Q: What does HSE06 give for substitutional La on the Al site complexed with substitutional Ga on the Al site in α-alumina (charge -1, spin 1/2, about C1 symmetry, nucleus: O with 3 Al at 1.84 to 1.97 Å, 2.28 Å from the atom with the most spin) (remark: this charge is never the stable one)?
A: The ¹⁷O Fermi contact term is -47.1 MHz, the anisotropic part b of the ¹⁷O hyperfine interaction (A∥ = a_iso + 2b) is -5.03 MHz, the electric quadrupole interaction constant eQV_zz/h of O-17 is 2.93 MHz, the nuclear quadrupole coupling asymmetry η is 0.47, the Voronoi atomic spin population ρ is 0.036 electrons and the s contribution to the site's PAW-sphere spin magnetisation is 0.005 electrons.

Task: estimate the r2SCAN+rVV10 result for the reaction Si2H6(g) → SiH3* + SiH3* (dissociative adsorption; SiH3 goes to the In atom and SiH3 to the P atom) at two bonded surface atoms (bare In and bare P) on clean InP(111)A-(2×2) surface (1.80 nm² cell).
Answer: Bader charge of the reacting In atom at the transition state 0.88 e and Bader charge of the reacting P atom at the transition state -0.94 e